DD-PBE0 on HSE06 geometries run on α-quartz germanium oxide (space group P3121, no. 152), Y_Ge–Si_Ge, charge 0, spin 1/2, about C1 symmetry, nucleus: Ge with 4 O at 1.73 to 1.80 Å, 1.8 Å from the atom with the most spin (remark: a lower, rearranged state exists) finished: nuclear quadrupole coupling constant CQ of ⁷³Ge = -20.1 MHz, net unpaired spin inside the atomic Voronoi polyhedron = -0.008 electrons